Calculated properties

With r²SCAN+rVV10, we obtain for Hf0.25Zr0.75O2 (Pca2₁) doped with Ti at 6.25% of the cation sublattice (stress-free, one quasi-random Zr23Hf7Ti2O64 cell) a CN_eff(Ti) of 5.8, an average bond length l_av of Ti of 2.010 Å, a CN_eff(Zr) of 6.7, an average bond length l_av of Zr of 2.143 Å, a CN_eff(Hf) of 6.8 and an average bond length l_av of Hf of 2.130 Å.